{"compound": "wolframite-type MgMoO4", "space_group": "P2/c", "method": "r2SCAN", "average distance d_avg from Mg to the 6 nearest atoms [Å]": 2.091}